PtNiSi₂ (Pmn2₁) was studied in GGA-PBEsol, where its electronic density of states near the Fermi level (within about 0.2 eV) equals 0.278 states/eV per atom.
Within GGA-PBEsol, the (110) surface of Co (Fm-3m) (6.1 Å film) is found to have a vacuum work function of 4.6 eV. When Co (fcc, Fm-3m) is measured, the work function is 5 eV.
FePd (11-20) (R-3m) (6.7 Å film) was studied in GGA-PBEsol, where its electronic density of states near the Fermi level (within about 0.2 eV) equals 0.982 states/eV per atom, its spin polarization near the Fermi level equals -53.86 % and its largest atomic spin magnetic moment equals 3.063 μB.
β-NaS (11-20) (11.1 Å film) was studied in PW91 (remark: doubtful: it includes the strain energy of another functional's geometry), where its E_surf equals 0.4 J/m².
A neutral O vacancy in a sheet of HfO2 (36-atom cell) was studied in GGA-PBE (remark: doubtful), where its ionization energy equals 4.7 eV.
Within SCC-DFTB (tight binding), face-centered cubic Ag (110) (8.8 Å film) is found to have an electronic density of states near the Fermi level (within about 0.2 eV) of 0.352 states/eV per atom.
ordered Sn₀.₅Si₀.₅O₂ (110) (C222₁) (10.5 Å film) was studied in revPBE+D3(BJ), where its EA equals 6.1 eV.
A two-dimensional crystal of TiSSe (P3m1) (1 layer) was studied in DFT-LDA, where its cleaving energy equals 0.3 J/m².